First-principles data

wurtzite-stannite Ag2HgSnSe4, silver on the mercury site (Ag_Hg) by r²SCAN+rVV10 with HSE06 band edges => unpaired electrons (charge 0) 1, unpaired electrons (charge -1) 0.00
MgTa2O6 (magnesium tantalate) in Pbcn, cerium at the magnesium position (Ce_Mg) by r²SCAN with HSE06 band edges => unpaired electrons (charge +2) 0.00, unpaired electrons (charge +1) 1, unpaired electrons (charge -2) 0.00, unpaired electrons (charge -3) 1
BaCu2SnS4 (CBTS) in P3_121, antimony at the tin position (Sb_Sn) by r²SCAN with HSE06 band edges => unpaired electrons (charge +1) 0.00, unpaired electrons (charge 0) 1, unpaired electrons (charge -1) 0.00
Ca2BiVO6 in Cmc21, N on O's site, site 4a at 0 0.05 0.32 by r²SCAN with HSE06 band edges => unpaired electrons (charge +2) 1, unpaired electrons (charge +1) 0.00, unpaired electrons (charge -1) 0.00
Sr3ZnPtO6 in R-3c, strontium vacancy (V_Sr) by r²SCAN with HSE06 band edges (remark: further charges may be stable) => unpaired electrons (charge -1) 1, unpaired electrons (charge -2) 0.00
Mg3ZnO4 in P4/mmm, zinc interstitial (Zn_i) by r²SCAN with HSE06 band edges (remark: further charges may be stable) => unpaired electrons (charge +2) 0.00, unpaired electrons (charge +1) 1, unpaired electrons (charge 0) 0.00
K6Si2O7 in P2_1/c, carbon at the oxygen position (C_O), site at 0 0 0, multiplicity 2, Wyckoff letter a by r²SCAN with HSE06 band edges => unpaired electrons (charge +2) 0.00, unpaired electrons (charge +1) 1, unpaired electrons (charge 0) 2, unpaired electrons (charge -1) 1, unpaired electrons (charge -2) 0.00
β-Si3N4 in P63/m, interstitial Mg by r²SCAN with HSE06 band edges (remark: further charges may be stable) => unpaired electrons (charge +2) 0.00, unpaired electrons (charge +1) 1, unpaired electrons (charge 0) 0.00
BaMgBiF in P4/nmm, carbon at the bismuth position (C_Bi) by r²SCAN+rVV10 with HSE06 band edges => unpaired electrons (charge 0) 1, unpaired electrons (charge -1) 0.00
Ba3ThSe5S2 in Imm2, thorium vacancy (V_Th) by r²SCAN+rVV10 with HSE06 band edges (remark: further charges may be stable) => unpaired electrons (charge +2) 0.00, unpaired electrons (charge +1) 1, unpaired electrons (charge 0) 0.00, unpaired electrons (charge -1) 1, unpaired electrons (charge -2) 0.00, unpaired electrons (charge -3) 1
Ba8Al10O5(BO3)12 in P-1, K on Ba's site, site 2i at 0.28 0.45 0.86 by r²SCAN with HSE06 band edges (remark: further charges may be stable) => unpaired electrons (charge 0) 1, unpaired electrons (charge -1) 0.00
K6Na3GaSb4 in P6_3/mmc, sodium vacancy (V_Na) by r²SCAN+rVV10 with HSE06 band edges (remark: further charges may be stable) => unpaired electrons (charge 0) 1, unpaired electrons (charge -1) 0.00